Q: What does r²SCAN with half a core hole give for an O atom (neighbours Ga at 1.84 Å (which has 4 O), In at 2.11 Å (6 O), In at 2.14 Å (5 O); 2.73 Å from the defect) at an O vacancy (charge 0; the missing O was bonded to 1 In and 2 Ga; nearest metals In at 1.7 Å, Ga at 1.8 Å, Ga at 2.6 Å, Ga at 3.1 Å and In at 3.8 Å) in a-InGaZnO (In:Ga:Zn = 3:2:1) (1 eV broadening, energy scale calibrated to ZnO's measured peak) (remark: such values missed their lab check; a learned potential made the glass)?
A: The photon energy at which the O K-edge absorption cross section first reaches 0.25 Mb is 531.70 eV, the spectral centroid Ec of the oxygen K-edge absorption in the range 528 to 548 eV is 538.67 eV, the O K-edge NEXAFS peak position (1st of 4) is 533.7 eV, the absorption peak position E_peak at the O K edge (peak 2 of 4) is 535.7 eV, the E_peak (O K-edge absorption, peak 3 of 4) is 540.9 eV and the X-ray absorption peak energy Ep (O K edge, 4th of 4 peaks) is 543.0 eV.

Q: What does DFT (PBEsol) give for a single F atom adsorbed on Mo(211) (remark: the same calculation in r2SCAN+rVV10 missed its lab check on barriers)?
A: The ΔE_hop, easy direction is 0.392 eV and the second-lowest directional hopping barrier for surface diffusion is 1.102 eV.

Task: estimate the hybrid DFT (HSE06) result for the carbon-hydrogen pair (C_Si–H_i) in 3C-carborundum (space group No. 216) (3C polytype, charge 0, spin 1/2, about C3v symmetry, nucleus: C with 1 C at 1.57 Å and 3 Si at 1.90 to 1.95 Å, 1.57 Å from the atom with the most spin, mean of 3 alike).
Answer: ¹³C isotropic hyperfine parameter a_iso -13.6 MHz, ¹³C anisotropic hyperfine parameter b (A∥ = a + 2b) 1.70 MHz, spin density integrated over the atom's Voronoi cell 0.014 electrons, integrated s spin density inside the atomic PAW sphere -0.002 electrons and p-projected spin magnetization within the atom's PAW sphere -0.006 electrons

Q: What does RPBE-D3//r²SCAN+rVV10 give for SF6 adsorbed on OH/H2O-terminated GaN(0001), 3 OH and 1 H2O per 4 top Ga atoms (coverage 0.95 per nm², intact) (remark: not checked against measurements; the slab has an unscreened polarization field; the surface is metastable, as it has a lower form)?
A: The binding energy to the surface (negative if bound) is -0.17 eV.